{"formula": "amorphous HfO2 with 6.7 OH/nm²", "case": "HfCl4 adsorbed on a full inhibitor layer of butyltrihydroxysilane (bound by Si(nBu)(OH)3 + OH* → SiC4H11O3* + H2O; 4.2 per nm²), less one molecule per cell,, 1.19 nm² cell", "xc": "transition-state theory on rev-vdW-DF2//r2SCAN+rVV10", "remark": "not checked against measurements; one patch of a glass that a learned potential made; the reference layer relaxed to a lower form; with estimated vibrations", "Arrhenius parameter E_a of molecular desorption at 250 °C [eV]": 1.37, "150 °C rate constant for desorption as the intact molecule, as log10(k/s⁻¹)": 1.0, "250 °C rate constant for desorption as the intact molecule, as log10(k/s⁻¹)": 4.1, "350 °C rate constant for desorption as the intact molecule, as log10(k/s⁻¹)": 6.2}